Computed values

crystal; symmetry; theory; intensity reflection coefficient at 450 nm [%]; intensity reflection coefficient at 550 nm [%]; intensity reflection coefficient at 633 nm [%]; intensity reflection coefficient at 650 nm [%]
orthorhombic FePS; No. 31; r²SCAN; 47; 44; 41; 42
cubic TaFe2Zn; No. 225; r²SCAN; 46; 48; 52; 53
orthorhombic SrCu2Ga5; No. 71; r²SCAN; 70; 69; 68; 67
MgRhZn6; P6/mmm; r²SCAN; 65; 64; 64; 64